## SiF$_{3}$I_ads → SiF$_{3}$_ads + I_ads on silicon-terminated CoSi$_{2}$(111)
harmonic transition-state theory on RPBE//rev-vdW-DF2 results
log10 of the reverse reaction rate per site in s⁻¹ at unit coverages and 300 °C: -2.3
log10 of the reactive uptake coefficient per gas-surface collision at T = 300 °C: -11.9

## surface reaction NH$_{3}$_ads → NH$_{2}$_ads + H_ads on Mo(110) with 12.5 × 10¹⁴ cm⁻² of preadsorbed CO, cell cross-section 1.12 nm^2
harmonic transition-state theory on r2SCAN+rVV10//rev-vdW-DF2 results
remark: the same calculation in rev-vdW-DF2 missed its lab check on clean surfaces' barriers; the products may have a lower form, or attract
log10 of the reverse reaction rate per site in s⁻¹ at unit coverages and 300 °C: 5.4

## CF$_{3}$CHCHC(CF$_{3}$)O(a) → CF$_{3}$CCHC(CF$_{3}$)O(a) + H(a) on the Al-terminated (001) face of θ-CuAl$_{2}$
harmonic transition-state theory on rev-vdW-DF2 results
remark: this method missed its lab check on barriers; the surface itself rearranges
log10 of the reverse reaction rate per site in s⁻¹ at unit coverages and 300 °C: 6.8

## splitting of Si$_{3}$H$_{8}$* into SiH$_{3}$SiH$_{2}$* and SiH$_{3}$* on the tetragonal MoSi$_{2}$(112) surface with silicon as the outermost layer
harmonic transition-state theory on RPBE//rev-vdW-DF2 results
log10 of the reverse reaction rate per site in s⁻¹ at unit coverages and 300 °C: -6.3
log10 of the reactive uptake coefficient per gas-surface collision at T = 300 °C: -13.7

## the reaction C2H6* → 2 CH3* on Hf/N-terminated HfN(100)
harmonic transition-state theory on RPBE//rev-vdW-DF2 results
remark: the program warned about an electronic state
log10 of the reverse reaction rate per site in s⁻¹ at unit coverages and 300 °C: -16.3
log10 of the reactive uptake coefficient per gas-surface collision at T = 300 °C: -25.0

## the reaction SiCl3I* → SiCl2I* + Cl* on Si-terminated C54-TiSi2(111)
harmonic transition-state theory on RPBE//rev-vdW-DF2 results
log10 of the reverse reaction rate per site in s⁻¹ at unit coverages and 300 °C: 1.4
log10 of the reactive uptake coefficient per gas-surface collision at T = 300 °C: -13.8

## reaction of adsorbed WBr₅ with adsorbed H to form adsorbed WBr₄ and adsorbed HBr on the Si-terminated (112) surface of WSi₂ in the tetragonal structure
harmonic transition-state theory on optB88-vdW//rev-vdW-DF2 results
remark: the same calculation in rev-vdW-DF2 missed its lab check on barriers; the surface itself rearranges
log10 of the reverse reaction rate per site in s⁻¹ at unit coverages and 300 °C: 6.6

## Ni/Si-terminated NiSi(111): SiClOC(CH$_{3}$)(CHC(CH$_{3}$)(O))* -> SiOC(CH$_{3}$)(CHC(CH$_{3}$)(O))* + Cl*
harmonic transition-state theory on optB88-vdW//rev-vdW-DF2 results
remark: the same calculation in rev-vdW-DF2 missed its lab check on barriers; the surface itself rearranges
log10 of the reverse reaction rate per site in s⁻¹ at unit coverages and 300 °C: 1.9

## reaction Ru(tmm)(CO)2* → Ru(tmm)(CO)* + CO* on Al-terminated RuAl(100), tmm: trimethylenemethane
harmonic transition-state theory on r2SCAN+rVV10//rev-vdW-DF2 results
remark: the same calculation in rev-vdW-DF2 missed its lab check on barriers; the barrier may be far too high, as the path may not begin at the reactant's lowest pose
log10 of the reverse reaction rate per site in s⁻¹ at unit coverages and 300 °C: 7.9

## scission of chemisorbed Si$_{3}$H$_{8}$ into adsorbed SiH$_{3}$SiHSiH$_{3}$ and adsorbed H on CsCl-type RuSi(110) with Ru/Si termination
harmonic transition-state theory on rev-vdW-DF2 results
remark: this method missed its lab check on barriers; a bond is so stretched that an adsorbate may be little more than its pieces; the surface itself rearranges; it probably has a faster way to split
log10 of the reverse reaction rate per site in s⁻¹ at unit coverages and 300 °C: 8.4

## reaction Ir(MeCp)(cod)* → Ir(cyclo[CCH2CH2CHCHCH2CH2CH])(MeCp)* + H* on Ir(111), cod: 1,5-cyclooctadiene
harmonic transition-state theory on RPBE//rev-vdW-DF2 results
remark: no saddle was found on the path
log10 of the reverse reaction rate per site in s⁻¹ at unit coverages and 300 °C: -9.9
log10 of the reactive uptake coefficient per gas-surface collision at T = 300 °C: -22.4

## Al(CH$_{3}$CH(CH$_{2}$)CH$_{3}$)3Cl* + Ir(CO)$_{3}$* → Al(CH$_{3}$CH(CH$_{2}$)CH$_{3}$)2Cl* + Ir(CH$_{3}$CH(CH$_{2}$)CH$_{3}$)(CO)$_{3}$* on the Al/Ir-terminated IrAl(110) surface
harmonic transition-state theory on r2SCAN+rVV10//rev-vdW-DF2 results
remark: the same calculation in rev-vdW-DF2 missed its lab check on barriers; an adsorbate has partly split; the barrier may be far too high, as the path may not begin at the reactant's lowest pose; the path may not begin at the reactant's pose
log10 of the reverse reaction rate per site in s⁻¹ at unit coverages and 300 °C: -14.9

## reaction Al(CH3CH(CH2)CH3)2(CH3O)* → Al(CH3CH(CH2)CH3)(CH3O)* + CH3CH(CH2)CH3* on Al-terminated Al3Ta(110)
harmonic transition-state theory on rev-vdW-DF2 results
remark: this method missed its lab check on barriers; the path may not begin at the reactant's pose
log10 of the reverse reaction rate per site in s⁻¹ at unit coverages and 300 °C: 11.3
log10 of the reactive uptake coefficient per gas-surface collision at T = 300 °C: 0.0

## the reaction CH3C(C)CH3* → CH3C(C)CH2* + H* on Si-terminated TaSi2(10-12)
harmonic transition-state theory on RPBE//rev-vdW-DF2 results
remark: the surface itself rearranges
log10 of the reverse reaction rate per site in s⁻¹ at unit coverages and 300 °C: 7.0

## the reaction NH3* + O* → NH2* + OH* on Rh(211)
harmonic transition-state theory on RPBE//rev-vdW-DF2 results
log10 of the reverse reaction rate per site in s⁻¹ at unit coverages and 300 °C: 2.6

## the reaction AlH(CH3)2F* + TiF3* → Al(CH3)2F* + TiHF3* on Al-terminated γ-TiAl(110)
harmonic transition-state theory on rev-vdW-DF2 results
remark: this method missed its lab check on barriers
log10 of the reverse reaction rate per site in s⁻¹ at unit coverages and 300 °C: 9.2

## Al–CH$_{3}$CH(CH$_{2}$)CH$_{3}$ bond cleavage in Al(CH$_{3}$CH(CH$_{2}$)CH$_{3}$)(Cp)* to give Al(Cp)* and CH$_{3}$CH(CH$_{2}$)CH$_{3}$* on the Al/Co-terminated (110) surface of CoAl
harmonic transition-state theory on r2SCAN+rVV10//rev-vdW-DF2 results
remark: the same calculation in rev-vdW-DF2 missed its lab check on barriers; a much lower path may exist; the slab's lower magnetic state isn't used
log10 of the reverse reaction rate per site in s⁻¹ at unit coverages and 300 °C: -0.2

## the reaction W(CH2)(CH3)5* → W(CH3)5* + CH2* on W(110)
harmonic transition-state theory on RPBE//rev-vdW-DF2 results
remark: a lower path, on which other bonds change too, may exist; a reactant or product has no intact minimum
log10 of the reverse reaction rate per site in s⁻¹ at unit coverages and 300 °C: -1.9

## Ti(CH₃C(CH₂)CH₃)I3(ad) → TiI₃(ad) + CH₃C(CH₂)CH₃(ad) on Al₃Ti(110) (Al-terminated)
harmonic transition-state theory on r2SCAN+rVV10//rev-vdW-DF2 results
remark: the same calculation in rev-vdW-DF2 missed its lab check on barriers; the saddle has no imaginary mode on a rigid slab; may include the slab's own magnetism
log10 of the reverse reaction rate per site in s⁻¹ at unit coverages and 300 °C: 7.4

## breakup of surface-bound CH$_{3}$NH$_{2}$ into an adsorbed CH$_{3}$NH fragment and one hydrogen adatom on the scandium/silicon-terminated (010) face of ScSi (c the shortest axis, b the longest)
harmonic transition-state theory on RPBE//rev-vdW-DF2 results
log10 of the reverse reaction rate per site in s⁻¹ at unit coverages and 300 °C: -2.0
log10 of the reactive uptake coefficient per gas-surface collision at T = 300 °C: -7.3

## the reaction Mo(HF)NF2* → MoNF2* + HF* on Mo/N-terminated β-Mo2N(001)
harmonic transition-state theory on r2SCAN+rVV10//rev-vdW-DF2 results
remark: the same calculation in rev-vdW-DF2 missed its lab check on barriers; a lower minimum than the products' lies just after the saddle
log10 of the reverse reaction rate per site in s⁻¹ at unit coverages and 300 °C: 10.5

## the reaction COH* → OH* + C* on Cu(111)
harmonic transition-state theory on r2SCAN+rVV10//rev-vdW-DF2 results
remark: the same calculation in rev-vdW-DF2 missed its lab check on barriers; a lower minimum than the products' lies just after the saddle
log10 of the reverse reaction rate per site in s⁻¹ at unit coverages and 300 °C: 1.4

## reaction RuO(cymene)* → Ru(cymene)* + O* on Ru(10-15), cymene: p-cymene
harmonic transition-state theory on rev-vdW-DF2 results
remark: this method missed its lab check on barriers; the barrier may be far too high, as the path may not begin at the reactant's lowest pose
log10 of the reverse reaction rate per site in s⁻¹ at unit coverages and 300 °C: 3.6

## Ta(NH)Cl$_{5}$* → Ta(NH)Cl$_{4}$* + Cl* on the N-terminated ε-TaN(10$\bar{1}$1) surface
harmonic transition-state theory on r2SCAN+rVV10//rev-vdW-DF2 results
remark: the same calculation in rev-vdW-DF2 missed its lab check on barriers; a bond is so stretched that an adsorbate may be little more than its pieces
log10 of the reverse reaction rate per site in s⁻¹ at unit coverages and 300 °C: -11.7